Calculated properties

| formula | symmetry | case | functional | atomic volume [Å^3/atom] |
|---|---|---|---|---|
| tetragonal NbPt5Zn2 | I4/mmm | -3% biaxial strain in the (001) plane | DFT-PBEsol | 14.4 |